Calculated properties

Compound & Space group & System & Method & Atomic volume [Å^3/atom] \\
\hline
CrFeSi₂ & Fm3̄m, cubic & - & MACE-MPA-0 (machine-learned potential) & 11.1 \\
Sr₂La₂CoRh & Amm2, orthorhombic & (1+1) SL & DFT (PBEsol) & 30.4 \\
Rb₂K₂AgAuP₂ & C2, monoclinic & (1+1) SL & r2SCAN meta-GGA & 29.6 \\
BeMg₂SSe₂ & Imm2, orthorhombic & - & r2SCAN meta-GGA & 21.8 \\
Cs₂Al₂BiAsH₂ & P3m1, trigonal & (2+2) SL & r2SCAN meta-GGA & 27.5 \\
CoNiIr₄Si₄ & P3̄m1, trigonal & (2+2) SL & OFR2 & 13.3 \\
Ta₄Mn₃Fe & Pmmm, orthorhombic & - & PET-OMat-S (machine-learned potential) & 14.3 \\
Li₂MnBr₄ & Cmmm, orthorhombic & - & DFT (PBEsol) & 22.8 \\
Cs₂MnCdBr₆ & P3̄m1, trigonal & (1+1) SL & r2SCAN meta-GGA & 34.3 \\
Mn₁₀FeCo & Cmmm, orthorhombic & (1+1) SL & MEAM (force field) & 12.2 \\
Sn3Pb3Se2Te4 & Pm & - & r2SCAN meta-GGA & 32.5 \\
Zn₂Ga₂O₅ & R3m, rhombohedral & - & r2SCAN meta-GGA & 11.0 \\
Sc2Al & P63/mmc & - & r2SCAN meta-GGA & 21.3 \\
Mn₃Fe₃Co₂ & P2₁/m, monoclinic & (2+2) SL & PET-OMat-S (machine-learned potential) & 10.3 \\
PbMgSnTe₃ & P3m1, trigonal & - & DFT (PBEsol) & 30.2 \\
TiNb & P6̄m2, hexagonal & (3+3) SL & PET-MAD-S 1.6 (machine-learned potential) & 18.1 \\
Ni5CuIn2 & R-3m & - & PET-OMat-S (machine-learned potential) & 13.2 \\
MoPtPd & Imm2, orthorhombic & - & MACE-MPA-0 (machine-learned potential) & 15.3 \\
BeCu₂SiSe₂S₂ & Pm, monoclinic & (2+2) SL & r2SCAN meta-GGA & 18.2 \\
TiCo₂As₂ & P3̄m1, trigonal & - & DFT (PBEsol) & 14.3 \\
BaPbTi2O6 & P4mm & 2 + 2 superlattice & DFT-LDA & 12.1 \\
Zn₂C & Fm3̄m, cubic & - & r2SCAN meta-GGA & 11.4 \\
SrNiRuSiGe & Imm2 & 3 + 3 superlattice & r2SCAN meta-GGA & 18.0 \\
TaNbCr₂C₂ & P3m1, trigonal & - & DFT (PBEsol) & 11.6 \\
NaSrHgBi & F-43m & - & r2SCAN meta-GGA & 30.7 \\
Pt₂CuIn & I4/mmm, tetragonal & - & DFT (PBEsol) & 15.1 \\
Yb₂PdPtSb₂ & Pmn2₁, orthorhombic & (2+2) SL & SevenNet-l3i5 (machine-learned potential) & 24.2 \\
TaWCo₈Cu₂ & P4̄m2, tetragonal & (1+1) SL & PET-OMat-S (machine-learned potential) & 11.8 \\
SrLaRh & Cmcm, orthorhombic & - & BEEF-vdW & 33.7 \\
CoN & F4̄3m, cubic & - & r2SCAN meta-GGA & 9.4 \\
TiCu₅ & Cmmm, orthorhombic & - & r2SCAN meta-GGA & 12.3 \\
LaScAg2Cd2P4 & P3m1 & 2 + 2 superlattice & DFT (PBEsol) & 20.2 \\